{"compound": "UVC2", "space_group": "Pnma", "system": "(100) surface, 5.5 Å film", "method": "GGA-PBEsol", "average nearest-neighbor distance ⟨dNN⟩ [Å]": 2.007, "distance between the top and bottom atomic planes of the slab [Å]": 4.275, "min. internuclear distance [Å]": 1.886}
{"compound": "cubic silver tetracyanoborate", "space_group": "P-43m, #215", "system": "Hf_Ag, 1 in 4", "method": "r²SCAN", "total magnetization of the cell [μB]": 1, "largest on-site spin moment [μB]": 0.220}
{"compound": "hexagonal VPt3", "space_group": "P63/mmc, #194", "system": "(0001) slab, 8.9 Å film", "method": "PBEsol+DMFT", "max. long-lived d moment (PM state) [μB]": 1.049, "largest instantaneous d-shell moment m_inst [μB]": 2.170, "quasiparticle mass enhancement factor m*/mb": 1.478}
{"compound": "orthorhombic W3GeSi5", "space_group": "Fmm2, #42", "system": "Nb_W (next to 3 Ge and 7 Si), 8.33% Nb", "method": "HSE06", "electronic density of states near the Fermi level (within about 0.4 eV) [states/eV per atom]": 0.138}
{"compound": "rhombohedral V2Mo2Al3", "space_group": "R-3m, #166", "method": "r²SCAN-L", "electronic density of states near the Fermi level (within about 0.2 eV) [states/eV per atom]": 0.781}
{"compound": "monoclinic Fe2Co3Pt2", "space_group": "C2/m, #12", "method": "GGA-PBEsol", "mean atomic volume [Å3/atom]": 12.2}
{"compound": "monoclinic RbZnI3", "space_group": "C2/m, #12", "system": "(001) slab, 5.8 Å film", "method": "HSEsol", "theoretical lowest direct bandgap [eV]": 4.740}
{"compound": "trigonal TaSn3S8", "space_group": "P-3m1, #164", "system": "V_Sn^{0} (site 2 of 2), 36-atom cell", "method": "LDA", "electronic density of states near the Fermi level (within about 0.4 eV) [states/eV per atom]": 0.502}